First-principles data

| Crystal | Space group | System | Method | Result |
|---|---|---|---|---|
| PtMn$_3$ | P$\bar{4}$m2, tetragonal | at 300 K | DFT (r2SCAN) | 50% thermal conductivity accumulation frequency 76 cm-1; 90% thermal conductivity accumulation frequency 194 cm-1 |
| Pt$_3$Zn$_2$O$_8$ | C2/m, monoclinic | - | r²SCAN+SOC | σ/τ (undoped, 900 K) 0.00089 ×10¹⁸ per Ω m s |